Simulation summary

Formula & System & Theory & Remark & Result \\
\hline
CH$_3$CH$_2$I* → C$_2$H$_5$* + I* on Mo(110) precovered with 1.7 C$_6$H$_6$/nm² & cell cross-section 1.75 nm^2 & harmonic transition-state theory on optB88-vdW//rev-vdW-DF2 & the same calculation in rev-vdW-DF2 missed its lab check on clean surfaces' barriers; further bonds break past the saddle & log10 k$_{fwd}$ (s⁻¹) at 200 °C 13.0; log10 k$_{fwd}$ (s⁻¹) at 300 °C 12.9; log10 k$_{fwd}$ (s⁻¹) at 400 °C 12.8; common logarithm of the rate constant of the back reaction in s⁻¹ per site, at 300 °C and unit coverages -3.5 \\
reaction of adsorbed cyclo[CCH(O)CH$_2$CH$_2$CHCHCH$_2$CH$_2$] with adsorbed O to adsorbed cyclo[CCH(O)CH$_2$CH$_2$CCHCH$_2$CH$_2$] and OH on Rh(100) & - & harmonic transition-state theory on r²SCAN+rVV10//rev-vdW-DF2 & the same calculation in rev-vdW-DF2 missed its lab check on barriers & log10 of the forward rate constant in s⁻¹ at 200 °C, per site at unit coverages 1.6; log10 of the forward rate constant in s⁻¹ at 300 °C, per site at unit coverages 3.6; log10 of the forward rate constant in s⁻¹ at 400 °C, per site at unit coverages 5.0; common logarithm of the rate constant of the back reaction in s⁻¹ per site, at 300 °C and unit coverages 0.8 \\
reaction Ir(EtCp)(cod)* + O* → Ir(cyclo[CH2CH2CHCHCH2CHCHCH])(EtCp)* + OH* on Ir(100) & cod: 1,5-cyclooctadiene & harmonic transition-state theory on RPBE//rev-vdW-DF2 & - & log10 of the forward rate constant in s⁻¹ at 200 °C, per site at unit coverages 0.4; log10 of the forward rate constant in s⁻¹ at 300 °C, per site at unit coverages 2.6; log10 of the forward rate constant in s⁻¹ at 400 °C, per site at unit coverages 4.1 \\
CH$_3$OH* → CH$_3$O* + H* on Ru(0001) precovered with 2.9 PF$_3$/nm² & cell cross-section 1.02 nm^2 & harmonic transition-state theory on optB88-vdW//rev-vdW-DF2 & the same calculation in rev-vdW-DF2 missed its lab check on clean surfaces' barriers & log10 k$_{fwd}$ (s⁻¹) at 200 °C 4.9; log10 k$_{fwd}$ (s⁻¹) at 300 °C 6.3; log10 k$_{fwd}$ (s⁻¹) at 400 °C 7.3; common logarithm of the rate constant of the back reaction in s⁻¹ per site, at 300 °C and unit coverages 1.8 \\